Calculated properties

With CCSD(T)//ωB97X-D3(BJ), we obtain for the gas-phase ion-pair formation e⁻ + HfEtCl2 → HfEtCl⁺ (rearranged) + Cl⁻ + e⁻ (remark: not checked against measurements) a thermochemical reaction threshold ΔE(0 K) of 8.29 eV.

Calculations on Al-site Bi in α-Al2O3 (in its lowest form at each charge) with DD-r2SCAN (remark: the supercell may bias an open shell's anisotropy; not checked against measurements) yield a dΔE_f/dε for (001) in-plane biaxial strain (positive in tension), q = +1, ε$_{F}$ = 0 at the VBM of -387 meV/% and a strain coefficient of the formation energy for uniaxial stress along [100], tension positive, charge state q = +1, E$_{F}$ = VBM of -136 meV/%.

With r²SCAN, we obtain for Mg_Si in an amorphous-SiO$_{2}$ stack between Ru(0001) electrodes carrying 1.1×10¹⁴ additional O per cm² (2.8 Å from the outermost electrode plane at interface 1, site bonded to 4 O, 10.5×10¹³ cm⁻²) (remark: one site in one model) an electrons donated by the defect to the electrode (Bader) of -0.89, a length of the shortest bond formed by the Mg atom, with O of 1.86 Å and a QTAIM atomic charge of Mg of 1.76 e.

Calculations on Al(acac) adsorbed on Ru(10-15) (acac: acetylacetonate) with r2SCAN+rVV10//rev-vdW-DF2 (remark: the same calculation in rev-vdW-DF2 missed its lab check) yield a formation energy w.r.t. Al(s) + CH$_{4}$(g) + H$_{2}$O(g) + H$_{2}$(g) of 0.90 eV.

With HSE06 on r2SCAN+rVV10 geometries, we obtain for V_O at the 180° (010) DW in polar o-phase HfO$_{2}$ (Pca2_1) (defect of charge +1 at the 4-coordinated O site (0.25, 0.25, 0.25) in paraelectric parent coordinates, one per 53 Å² of Pbca-like wall, tetragonal pattern inverted, polar layers unshifted, oxygen traversing the cation plane as the wall advances) (remark: not checked against measurements; uncorrected for its images' field, which can attract the wall) an activation energy of the single wall step that crosses the defect, taken in the easier direction of 1.132 eV, a ΔE‡ of the domain-wall step through the defect, harder direction of 1.181 eV, a highest overall energy barrier for domain-wall motion past the defect in the easier direction of 1.205 eV and an overall activation energy for the domain wall to cross the defect, harder direction of 1.206 eV.

With r²SCAN, we obtain for a Zn atom (neighbours O at 1.94, 1.94, 1.95 and 1.98 Å; nearest metal Zn at 3.03 Å; 2.07 Å from the defect) at an O vacancy (charge +2; the missing O was bonded to 1 In, 1 Ga and 1 Zn; nearest metals In at 1.7 Å, Zn at 2.1 Å, Zn at 3.0 Å, Ga at 3.1 Å and Ga at 3.4 Å) in InGaZnO$_{4}$ in the amorphous phase (remark: such values missed their lab check; a learned potential made the glass; includes a lasting rearrangement of the glass) an electric quadrupole interaction constant C_Q(⁶⁷Zn) of -11.1 MHz and an EFG asymmetry parameter η of 0.65.

With RPBE, we obtain for C [#227] (uniaxial tension along [100] superimposed on a constant hydrostatic tensile stress of 2 GPa, other stress components relaxed, stress and strain relative to the hydrostatic state) (remark: not checked against measurements) an ideal tensile strength (first maximum of the true stress) of 191.2 GPa and an engineering strain corresponding to the ideal tensile strength of 37.5 %.

Calculations on a Zn atom (neighbours O at 1.94, 1.96 and 2.10 Å; nearest metal In at 2.94 Å; 4.8 Å from the defect) with the most spin in its sphere at an O vacancy holding one H (charge 0; as H on metal; the missing O was bonded to 1 In and 2 Zn; nearest metals Zn at 1.8 Å, In at 2.2 Å, Zn at 2.5 Å, Zn at 2.8 Å and Zn at 3.0 Å) in a-In–Ga–Zn–O with cation ratio In:Ga:Zn = 1:3:6 with LAK on r2SCAN geometries (remark: a learned potential made the glass; it may ionize in a larger cell; this form is never the stable one in HSE06) yield an integrated s spin density within the atom's PAW sphere of 0.076 electrons, a p-orbital spin population in the atom's PAW sphere of 0.056 electrons and a d-projected spin population within the atomic PAW sphere of -0.005 electrons.

With rev-vdW-DF2//r2SCAN+rVV10, we obtain for the reaction In-O-H* + HfCl4 → In-O-HfCl3* + HCl (next cycle's ligand exchange; following O-H* + InMe3 → O-InMe2* + CH4 and then O-InMe2* + H2O → O-InMe(OH)* + CH4 and then O-InMe(OH)* + H2O → O-In(OH)2* + CH4; the grafted In is bonded to one O and one OH of the surface) on silanol-terminated SiO$_{2}$(101) in the α-cristobalite structure, α$_{OH}$ = 4.9 OH/nm² (single silanols only) (A = 1.63 nm² per surface cell) (remark: not checked against measurements) an E$_{ads}$ before reaction (negative = bound) of -1.75 eV, an energy of the separated products relative to the separated reactants of -0.36 eV, a reaction energy from separated reactants to separated products, best site found of -0.46 eV, an energy of the adsorbed products relative to the separated reactants, before desorption of -0.61 eV and a desorption energy E$_{des}$ (gaseous product) of 0.25 eV.

Calculations on Sb_Si in MoSi$_{2}$(112) (tetragonal phase, Si termination, depth 2.5 Å) with rev-vdW-DF2 yield a h_Sb above the clean-surface top atomic plane of -2.36 Å, a Δr(Sb) relative to the lattice site of 0.12 Å, a closest antimony–molybdenum contact distance of 2.66 Å, a closest antimony–silicon contact distance of 2.70 Å, a Bader charge on Sb of 0.04 e and a largest atomic displacement in the host lattice of 0.60 Å.

With harmonic transition-state theory on r2SCAN+rVV10//rev-vdW-DF2, we obtain for the loss of one H atom from adsorbed CHOH to the Ir(211) surface, leaving COH* and H* (remark: the same calculation in rev-vdW-DF2 missed its lab check on barriers) a decadic logarithm of the forward rate coefficient in s⁻¹ at 200 °C of 10.4, a decadic logarithm of the forward rate coefficient in s⁻¹ at 300 °C of 10.8, a decadic logarithm of the forward rate coefficient in s⁻¹ at 400 °C of 11.2 and a log10 of the backward rate constant in site⁻¹ s⁻¹ at 300 °C and unit coverages of 3.9.

With r2SCAN+rVV10, we obtain for a 5-layer stack of WSe2 in AbA BcB AbA BcB CaC stacking (sites lettered from the bottom, anions in capitals) (remark: not checked against measurements) a calculated bandgap of 1.25 eV.

With LDA, we obtain for zinc blende Al0.75Sc0.25N with Gd on 16.7% of the cation sites (stress-free, one quasi-random Al28Sc12Gd8N48 cell) (remark: not checked against measurements) a ΔE relative to wurtzite of 112.2 meV per formula unit.

With HSE, we obtain for aluminum on the zinc site with added hydrogen near the interface of a-HfO$_{2}$ on a-InGaZn$_{4}$O$_{7}$ (depth in a-InGaZn$_{4}$O$_{7}$ = 0.1 Å, relative to interface 1) (remark: one site in one model; binding against interstitial H probably comes from the glass's unlike sites, not an attraction; not checked against measurements) an energy to release H to an interstitial site 5.8 Å into amorphous InGaZn$_{4}$O$_{7}$, Fermi level at mid-gap of amorphous InGaZn$_{4}$O$_{7}$ of 0.47 eV.

Calculations on the reaction HfCl$_{3}$Br(g) + e⁻ → HfCl$_{3}$(g) + Br⁻(g) with B2GP-PLYP-D3(BJ)//ωB97X-D3(BJ) (remark: not checked against measurements) yield a thermochemical reaction threshold ΔE(0 K) of 1.37 eV.

With harmonic transition-state theory on RPBE//rev-vdW-DF2, we obtain for the surface reaction B2_ads → 2 B_ads at the Al/Rh-terminated (110) surface of RhAl (remark: the barrier may be too low, as DFT didn't follow the whole path) a decadic logarithm of the forward rate coefficient in s⁻¹ at 200 °C of 4.4, a decadic logarithm of the forward rate coefficient in s⁻¹ at 300 °C of 5.9, a decadic logarithm of the forward rate coefficient in s⁻¹ at 400 °C of 7.0 and a log10 of the backward rate constant in site⁻¹ s⁻¹ at 300 °C and unit coverages of 1.1.